First-principles data

formula	case	theory	remark	result
gaseous InMe2I	name: iododimethylindium	binary-encounter-Bethe (BEB) theory on Hartree-Fock orbitals with an ωB97M-V threshold	this method missed its lab check	maximum total EI cross section 15.3 Å²
gaseous YCl2I	name: dichloroiodoyttrium	binary-encounter-Bethe (BEB) theory on G0W0 levels//ωB97X-D3(BJ)	not checked against measurements	maximum total EI cross section 16.7 Å²; E(σ_max) for electron-impact ionization 62 eV
gaseous In(SiCl3)Cl2	name: dichloro(trichlorosilyl)indium	binary-encounter-Bethe (BEB) theory on G0W0 levels//ωB97X-D3(BJ)	this method missed its lab check	maximum total EI cross section 23.1 Å²
gaseous Zn(NEt2)	name: (diethylamido)zinc	binary-encounter-Bethe (BEB) theory on G0W0 levels//ωB97X-D3(BJ)	this method missed its lab check	maximum total EI cross section 17.5 Å²